- InAs0.4375P0.5625/In0.9375Al0.0625As0.875P0.125 on InAs(001): HSE06+SOC conduction band offset E_c(In0.9375Al0.0625As0.875P0.125) − E_c(InAs0.4375P0.5625) -0.119 eV, valence band offset E_v(InAs0.4375P0.5625) − E_v(In0.9375Al0.0625As0.875P0.125) -0.090 eV, calculated bandgap of InAs0.4375P0.5625 0.687 eV, calculated bandgap of In0.9375Al0.0625As0.875P0.125 0.477 eV
- titanium aluminide (101) deposited on Ga-terminated Ti2GaC(0001) (211 MAX type): r²SCAN+rVV10 ideal work of separation (W_sep) 3.29 J/m^2, adhesion energy W_ad (capped at twice the metal's surface energy) 3.29 J/m^2, angle of contact 53 degrees, interfacial spacing d 2.26 Å